Simulation summary

* an adlayer of dmap on Al-terminated θ-CuAl2(001), 1.83 nm² cell, dmap: 1-dimethylamino-2-propoxide: optB88-vdW//rev-vdW-DF2 (remark: not checked against measurements) E_form per adsorbate (average), coverage 0.5 nm⁻², gas-phase references CH4, H2O, NH3 and H2 1.88 eV, E_form per adsorbate (average), coverage 1.1 nm⁻², gas-phase references CH4, H2O, NH3 and H2 1.95 eV, E_form per adsorbate (average), coverage 1.6 nm⁻², gas-phase references CH4, H2O, NH3 and H2 2.08 eV, E_form per adsorbate (average), coverage 2.2 nm⁻², gas-phase references CH4, H2O, NH3 and H2 2.19 eV, E_form per adsorbate (average), coverage 2.7 nm⁻², gas-phase references CH4, H2O, NH3 and H2 2.32 eV, E_form per adsorbate (average), coverage 3.8 nm⁻², gas-phase references CH4, H2O, NH3 and H2 2.68 eV
* wurtzite GaN in P63mc, O on N's site next to a vacancy of N, in its lowest form at each charge: DFT-HSE06 (remark: not checked against measurements) (+1/0) charge transition level above the VBM at -1.5% hydrostatic volume change 2.556 eV, (+1/0) charge transition level above the VBM at +1.5% hydrostatic volume change 2.573 eV, Fermi level above EV at which the stable charge state changes between +1 and 0, with -2% biaxial strain in the (001) plane 2.518 eV, Fermi level above EV at which the stable charge state changes between +1 and 0, with +2% biaxial strain in the (001) plane 2.457 eV, ε(+1/0) − E_VBM for the lowest-energy orientation under [100] uniaxial stress at -1% strain 2.463 eV, ε(+1/0) − E_VBM for the lowest-energy orientation under [100] uniaxial stress at +1% strain 2.508 eV
* bare Cu(111), tricarbonyl(trimethylenemethane)ruthenium adsorbed on a full inhibitor layer of hexafluoroacetylacetone (enol) (bound by Hhfac → C5HO2F6* + ½ H2; 2.7 per nm²), less one molecule per cell,, 1.48 nm² cell: r2SCAN+rVV10 (remark: the inhibitors move aside, over an unknown barrier) shortest distance from the molecule's C to the surface's Cu 2.08 Å, precursor Ru height above the top non-hydrogen atom of the undisturbed layer -2.6 Å, adsorbate net charge from Bader analysis -0.54 e
* bare Ru(0001), reaction HfCpCl3 → C5H4Cl3Hf* + H* (by C-H scission; HfCpCl3 = trichloro(cyclopentadienyl)hafnium) at a full inhibitor layer of aniline (bound by aniline → C6H6N* + ½ H2; 1.9 per nm²), 1.57 nm² cell, gas at 10 Pa: transition-state theory on optB88-vdW//r2SCAN+rVV10 (remark: not checked against measurements; assumes that the H is carried off; with estimated vibrations) log₁₀ of the net reaction rate per surface site (s⁻¹) at 150 °C, side reactions ignored -0.3, log₁₀ of the net reaction rate per surface site (s⁻¹) at 250 °C, side reactions ignored 2.3, log₁₀ of the net reaction rate per surface site (s⁻¹) at 350 °C, side reactions ignored 3.8
* bare TiN(100), WOCl4 adsorbed, 1.16 nm² cell: optB88-vdW//r2SCAN+rVV10 (remark: not checked against measurements) adsorption energy for molecular (undissociated) adsorption, negative if favorable -4.62 eV
* wurtzite ZnO with Cd on 41.7% of the cation sites, stress-free, one quasi-random Zn28Cd20O48 cell, uniform polarization reversal through the layered hexagonal structure: HSE06 on r2SCAN+rVV10 geometries calculated band gap (at the transition state) 1.76 eV
* migration of the N atom deeper into tetragonal MoSi2 at its Si-terminated (112) surface, θ_N = 4.8 nm⁻² (4 atoms/cell), least-bound adatom, IS: lowest on-surface minimum, FS: lowest subsurface minimum at depth ≤ 2.15 Å, rest of the adlayer still adsorbed: BEEF-vdW + harmonic transition-state theory on rescaled rev-vdW-DF2 geometries and vibrations (remark: not checked against measurements) log₁₀ k (T = 200 °C, k in s⁻¹) -8.3, log₁₀ k (T = 300 °C, k in s⁻¹) -4.6, log₁₀ k (T = 400 °C, k in s⁻¹) -1.9
* Si-CH3-terminated amorphous SiO2 (4.1 groups per nm²), reaction Mo(CO)6 → MoC6O6(CH3)* (in which the surface's Si-C bond parts, with what it took from the surface in brackets), A = 1.45 nm², P = 10 Pa: transition-state theory on HSE06-D3(BJ)//r2SCAN+rVV10 (remark: r2SCAN+rVV10 missed its lab check on sticking probabilities; may include the release of crowding strain; one patch of a glass that a learned potential made; the slab may have a lower form; with estimated vibrations) log₁₀ of the net reaction rate per surface site (s⁻¹) at 150 °C, side reactions ignored -35.3, log₁₀ of the net reaction rate per surface site (s⁻¹) at 250 °C, side reactions ignored -28.4, log₁₀ of the net reaction rate per surface site (s⁻¹) at 350 °C, side reactions ignored -23.7, log₁₀ of the net reaction rate per surface site (s⁻¹) at 450 °C, side reactions ignored -20.2
* Al(N(CH3)2)(CH3) adsorbed on Mo(111): optB88-vdW//rev-vdW-DF2 (remark: the same calculation in rev-vdW-DF2 missed its lab check) formation energy relative to Al(s), CH4(g), NH3(g) and H2(g) -0.81 eV
* gas-phase dissociative electron attachment e⁻ + GeH2(iBu) → GeH(iBu) + H⁻: PBE0-D3(BJ)//ωB97X-D3(BJ) (remark: not checked against measurements) 0 K thermochemical threshold energy 1.80 eV
* silicon (100) surface (2×1) whose dimers each carry one hydrogen atom and one OH group, with all the groups on the same side of the row, C atom (in C5H9N2, which has no bond to the surface; bonded to H and 2 N) of reacted 1,3-dimethylimidazol-2-ylidene (turned into C5H9N2 (with H from the slab, with no bond to the surface)), coverage 0.85 × 10¹⁴ cm⁻²: r2SCAN on r2SCAN+rVV10 geometries (remark: other products may be lower) initial-state Bader charge of C (no core hole) 0.96 e
* H-precovered Si0.5Ge0.5(001)-(2×1), reaction site excepted, reaction Cl* + H* → HCl(g) (recombinative desorption) at neighbouring atoms of two dimers in one row (Si-Cl and Si-H), 2.46 nm² surface cell: transition-state theory on HSE06-D3(BJ)//r2SCAN+rVV10 (remark: r2SCAN+rVV10 missed its lab check on barriers; one random arrangement of the alloy; the products lie above the transition state) log10 of the rate coefficient for crossing the barrier, in s⁻¹, at 400 °C -8.0, log10 of the rate coefficient for crossing the barrier, in s⁻¹, at 600 °C -2.9, log10 of the rate coefficient for crossing the barrier, in s⁻¹, at 800 °C 0.3, log10 of the rate coefficient for crossing the barrier, in s⁻¹, at 1000 °C 2.5
* the aqueous reaction HF + H16GeSi9 (SMILES [SiH2]1[SiH]2[SiH2][SiH]3[SiH2][SiH]1[SiH2][SiH]([SiH2]2)[GeH2]3) → H17FGeSi9 (SMILES [F][GeH2][SiH]1[SiH2][SiH]2[SiH2][SiH2][SiH2][SiH]([SiH2]2)[SiH2]1), undissociated molecules at 1 mol/L in pure water, no explicit solvent: PBE0-D3(BJ)/SMD//B3LYP-D4 (remark: checked against only a few measurements; the continuum hydrates HF too weakly) Gibbs free energy change for the reaction at 25 °C 28.0 kJ/mol
* clean (-111) surface of monoclinic HfO2, one impact of a neutral 50 eV Ne atom, incident along the normal, aimed at a point 0.1 Å from the highest Hf atom, on a line that passes 1.69 Å from O at the top and 0.10 Å from Hf 0.9 Å below the top, slab at 0 K, at the moment of the greatest force on the projectile: r2SCAN+rVV10 on r2SCAN geometries (remark: not checked against measurements; the pseudopotentials make the closest collision's repulsion too high; one trajectory, not a mean) potential energy relative to the slab at rest and the projectile at infinity 45.01 eV
* near-interface carbon interstitial in SiO2/4H-SiC(1-100), 0.9 Å into the 4H-SiC from interface 1, bonded to 3 C at charge +2, bonded to 3 C + 1 Si at charge -4: DFT-HSE06 (remark: one site in one model; includes a wider rearrangement of the stack; the defect moves or rebonds away from this site; this method missed its lab check) effective Hubbard correlation energy U of the defect at charge +1 1.04 eV, effective Hubbard correlation energy U of the defect at charge 0 1.35 eV
* TaP in I4_1md, No. 109, isolated 1.09 nm thick (112) slab, 10-atomic-layer slab, asymmetrically terminated, topmost layer Ta, 300 K, J ∥ [1-10]: PBEsol + non-self-consistent spin-orbit coupling on rescaled r2SCAN geometries (remark: not checked against measurements; functionals differ widely on its moments) G_ball/W (ΔEF = -0.2 eV) 3.11 G₀/nm, G_ball/W (ΔEF = -0.1 eV) 3.47 G₀/nm, G_ball/W (ΔEF = +0.1 eV) 3.05 G₀/nm, G_ball/W (ΔEF = +0.2 eV) 2.69 G₀/nm
* an O vacancy holding two H in amorphous In-Ga-Zn oxide (In:Ga:Zn = 1:3:6), mean over sites: DD-PBE0 (remark: a learned potential made the glass; not checked against measurements) energy change per H on filling the vacancy from H2 gas (negative if energy is released), charge state 0 when empty and 0 when filled, EF = EC 0.02 eV, energy change per H on filling the vacancy from H2 gas (negative if energy is released), charge state +2 when empty and 0 when filled, EF = EC -0.65 eV
* HN(CH3)2 adsorbed on Al-terminated γ-TiAl(110): r2SCAN+rVV10//rev-vdW-DF2 (remark: the same calculation in rev-vdW-DF2 missed its lab check; the slab's lower magnetic state isn't used) adsorption energy E_ads (negative = bound) -1.26 eV, energy of formation from CH4(g), NH3(g) and H2(g) 0.86 eV
* one rhenium atom on an unsupported 1H-MoS2 monolayer with a pair of sulfur vacancies stacked directly above one another in the two faces: RPBE on r2SCAN+rVV10 geometries (remark: not checked against measurements; leaving the opening costs more) activation energy for penetration of the sheet from the site where it lands 2.43 eV
* LiNbO3 in R3c, No. 161, LiNbO3-type, uniaxial compression along [2-1-10], other stress components relaxed: DFT-r2SCAN [01-10] lateral strain at a longitudinal compressive strain of 0.8% 0.2 %, [01-10] lateral strain at a longitudinal compressive strain of 2% 0.5 %, [01-10] lateral strain at a longitudinal compressive strain of 4% 1.1 %, [01-10] lateral strain at a longitudinal compressive strain of 6% 1.8 %, [01-10] lateral strain at a longitudinal compressive strain of 8% 2.6 %, [01-10] lateral strain at a longitudinal compressive strain of 10% 3.6 %
* gas-phase reaction Sc(MeCp)3 → Sc(cyclo[C(CH2)CHCHCHCH])(MeCp) + cyclo[C(CH3)CHCH2CHCH]: CCSD(T)//PBE0-D3(BJ) (remark: not checked against measurements) enthalpy of reaction at 298 K 199.2 kJ/mol
* *CO2 → *CO + *O on the Al/Ni-terminated NiAl(110) facet: harmonic transition-state theory on RPBE//rev-vdW-DF2 base-10 logarithm of the per-site reverse rate constant in s⁻¹ at 300 °C and unit coverages 0.9, log10 of the probability of reaction per surface impingement from the gas at 300 °C -9.6
* bare, unpassivated (110) InP, S atom (bonded to H and C, and to In of the surface) of intact adsorbed EtSH, coverage 0.68 × 10¹⁴ cm⁻²: HSE06 ΔSCF on r2SCAN+rVV10 geometries (remark: not checked against measurements) shift in sulfur 2p3/2 binding energy from that of sulfur bonded to hydrogen and carbon in ethanethiol vapour -0.50 eV
* free-standing Janus MoSSe ML (2H) containing Se at one Mo site: r2SCAN+rVV10 + spin-orbit coupling (remark: such values missed their lab check) (+1/0) donor level above the valence band 0.05 eV, (+1/0) donor level below the conduction band 1.55 eV, charge-state transition energy E(+1/0) on the absolute vacuum scale -5.77 eV, (0/−1) acceptor level above the valence band 1.15 eV, (0/−1) acceptor level below the conduction band 0.45 eV, charge-state transition energy E(0/-1) on the absolute vacuum scale -4.66 eV